Calculated properties

AlAuTi in F-43m, Zr dopant on a Ti site (Zr_Ti), 1 of 8 replaced / HSE / theoretical widest gap near the Fermi level 1.053 eV / theoretical gap between filled and empty levels 1.053 eV
(11-20)-oriented ClCsHRb surface in R3m, t_film = 4.5 Å / HSE12s / theoretical band gap 3.65 eV
Nb3Se8W in Cm, two-dimensional crystal, 1 monolayer / HSE06+D3(BJ) / density of states within about 0.2 eV of the Fermi level 0.360 states/eV per atom
Ga5Mg2 in I4/mmm, In dopant on a Mg site (In_Mg), 1 of 12 replaced / HSE (remark: doubtful: it includes the strain energy of another functional's geometry) / substitution energy 0.93 eV
Co8Ir4NiPt in C2 / r²SCAN / formation energy 0.03 eV/atom
Co3FeMnNi2Pt in P2/m / EV93 / net magnetic moment 1.63 μB/atom
BaO4Sn3 in P-62c / GGA-PBEsol / shear modulus (Hill average) 21.68 GPa / Young's modulus (Hill average) 55.36 GPa / elastic constant C11 54.08 GPa / elastic constant C12 33.67 GPa
CsCuRb4Sb2 in R-3m / TPSS / theoretical band gap 0.91 eV
FeCo4Ni in P3m1, (11-20) surface, 3.7 Å film / PET-OMat-S (machine-learned potential) / surface energy 2.49 J/m2
(100)-oriented Al3Pt surface in Pnma, t_film = 13.7 Å / GGA-PBEsol / density of states within about 0.2 eV of the Fermi level 0.360 states/eV per atom
ε-OTi, Lu dopant on a Ti site (Lu_Ti) (3-fold site), 1 of 18 replaced / SOGGA / density of states within about 0.4 eV of the Fermi level 0.166 states/eV per atom
BaMo2O6 in P-31m / HSE (remark: doubtful: it includes the strain energy of another functional's geometry) / formation energy -2.24 eV/atom
Sr2Ni5PdSn in Cm / r²SCAN / density 7.313 g/cm³ / mean distance to the nearest neighbour 2.546 Å / lattice constant a 9.993 Å / lattice constant b 5.628 Å / lattice constant c 5.868 Å / β of the conventional cell 107.3 °
Au3Sn2Yb2 in C2/m, neutral Sn vacancy (V_Sn) (13-fold site), supercell of 42 atoms / r²SCAN (remark: doubtful: the average over energy may be far from the value at the Fermi level itself, and can even change the other way) / density of states within about 0.4 eV of the Fermi level 4.051 states/eV per atom
AgCuGa4 in P4/mmm / MACE-MPA-0 (machine-learned potential) / volume 18.4 Å³/atom
C2N3Nb4W in P-6m2, Hf dopant on a W site (Hf_W), 1 of 4 replaced / HSE / density of states within about 0.4 eV of the Fermi level 0.288 states/eV per atom
(100)-oriented Ge2La3Ni2 surface in Immm, t_film = 10.6 Å / HSE / density of states within about 0.2 eV of the Fermi level 0.419 states/eV per atom
Y2Ni2Ga in Immm, (100) surface, 6.2 Å film / HSE12s / work function 3.40 eV
Ag2CdGeS4 in I-42m, neutral S vacancy (V_S), 32-atom supercell, elemental reference states / PET-OMAD-S (machine-learned potential) / formation energy 1.83 eV
Al2KNbO6 in C2/c, neutral O vacancy (V_O) (site 2 of 3), supercell of 40 atoms / MS1 / theoretical widest gap near the Fermi level 2.363 eV / theoretical gap between filled and empty levels 2.111 eV
(10-10)-oriented Al3CuHf3Ir2 surface in P-62m, t_film = 18.6 Å / r²SCAN / density of states within about 0.2 eV of the Fermi level 0.476 states/eV per atom
SC16 AsGa, Bi dopant on a Ga site (Bi_Ga), 1 of 16 replaced / TM (remark: doubtful: it includes the strain energy of another functional's geometry) / substitution energy 1.18 eV
(100)-oriented Cu2Se3Si surface in Cmc2_1, t_film = 5.7 Å / GGA-PBEsol / ionization energy 4.91 eV
(010)-oriented AlInSi2Sr3 surface in Imm2, t_film = 7.2 Å / GGA-PBEsol (remark: doubtful) / density of states within about 0.2 eV of the Fermi level 0.593 states/eV per atom